Computed values

| crystal | symmetry | case | method | remark | result |
|---|---|---|---|---|---|
| In-Bi compound In₄Bi | C2/m | - | r2SCAN | doubtful: it includes the strain energy of another functional's geometry | heat of formation 0.0 eV atom⁻¹ |
| Ta-W compound TaW₃ | Immm | (010) surface, slab thickness = 4.5 Å | HISS | - | electron work function 4.8 eV |
| Nb-W-Co compound NbW₃Co₈ | P4̄m2 | - | HISS | doubtful: it includes the strain energy of another functional's geometry | mixing enthalpy with respect to Fd3̄m NbCo₂ and Fd3̄m WCo₂ -156.5 meV/atom |
| Ga2Al3PAs4 | Imm2 | - | r2SCAN+SOC | doubtful: it includes the strain energy of another functional's geometry | heat of formation -0.6 eV atom⁻¹ |
| Ba-Ca-Au compound BaCaAu₂ | Fm3̄m | - | r2SCAN | - | lattice parameter a 7.656 Å |
| CsThS2F | P21/m | - | HSEsol | - | calculated minimum direct band gap 3.834 eV |
| (100)-oriented Hg₃STe₂ surface | Imm2 | slab thickness = 8.9 Å | LDA | - | calculated band gap 0.8 eV |
| BaYAu2 | P4/mmm | Ag substituting for Au, 1 in 16 | optB88-vdW | - | near-Fermi-level density of states (DOS, window half-width ≈ 0.4 eV) 0.742 states/eV per atom |
| lanthanum rhodium antimonide LaRhSb₂ | C2/m | neutral La vacancy, periodic cell with 32 atoms | r2SCAN | - | near-Fermi-level density of states (DOS, window half-width ≈ 0.4 eV) 0.646 states/eV per atom |
| vanadium germanide V₁₀Ge₇ | P3̄1m | - | HSE06 | - | heat of formation -0.4 eV atom⁻¹ |
| pyrite-type PdN₂ | - | Cu at the Pd position, substitution level 1/16 | PET-OMat-S (machine-learned potential) | - | energy of substitution -0.1 eV |
| Y-Cu-Zn-Al compound Y₂Cu₃Zn₄Al | P4̄m2 | - | r2SCAN | doubtful: the k-mesh, or the interpolation on it, may be too coarse | lattice parameter a 3.953 Å; c 10.87 Å |
| zirconium iridium silicide ZrIr₂Si | Cmcm | (001) surface, slab thickness = 13.8 Å | r2SCAN+SOC | - | near-Fermi-level density of states (DOS, window half-width ≈ 0.2 eV) 0.660 states/eV per atom |
| hafnium titanium nickel germanide Hf₂TiNi₄Ge₄ | Immm | - | HSE06 | - | near-Fermi-level density of states (DOS, window half-width ≈ 0.4 eV) 0.264 states/eV per atom |
| Mg₂Zn₃S₄Se | I4̄m2 | - | optPBE-vdW | doubtful: it includes the strain energy of another functional's geometry | heat of formation -1.1 eV atom⁻¹ |
| Ag-Cu compound Ag₃Cu₇ | Pmmm | (110) surface, slab thickness = 4.0 Å | r2SCAN | doubtful: the cells may differ in a second way, such as a distortion that only some of them made, so their differences needn't come from the stated change | z_max − z_min of the slab's atomic positions 2.641 Å |
| titanium platinum selenide TiPtSe₄ | C2/m | 2D sheet, layer count 2 | optB88-vdW | - | conduction band minimum below the vacuum level 5.0 eV |
| yttrium hafnium oxide Y₂HfO₅ | C2/c | neutral O vacancy (site 3 of 3), periodic cell with 32 atoms | HSE06 | - | avg. 1NN radial relaxation around the defect (+ outward, − inward) 0.017 Å; maximum change in position of a host atom 0.053 Å |
| lanthanum yttrium chromium nitride LaYCrN₄ | P2₁/m | (110) surface, slab thickness = 7.6 Å | HSE06 | - | ionization energy 4.4 eV |
| SrPd2ZnGa | I-4m2 | neutral O interstitial, 25-atom cell, from the pure elements | MACE-MPA-0 (machine-learned potential) | - | defect formation energy -2.2 eV |
| C15 TaV₂ | - | Bi at the Ta position, x_Bi = 25% | r2SCAN | - | lattice parameter a 7.167 Å; average distance from the dopant site to its 16 nearest neighbors 3.041 Å; change in average atomic volume 2.517 % |
| Ga4TeS3 | Cm | sheet, 2 layers | PBEsol+D3(BJ) | doubtful | conduction band minimum below the vacuum level 3.8 eV |
| indium gallium aluminum arsenide In₂GaAl₃As₆ | P3m1 | Sn at the In position (site 2 of 2), substitution level 1/8 | HSE06 | doubtful | calculated largest eigenvalue gap in the neighborhood of the Fermi level 0.844 eV |
| Sr-Ta-Ir compound SrTaIr | P4/nmm | neutral Ir vacancy, periodic cell with 24 atoms | PBEsol | - | near-Fermi-level density of states (DOS, window half-width ≈ 0.4 eV) 0.816 states/eV per atom |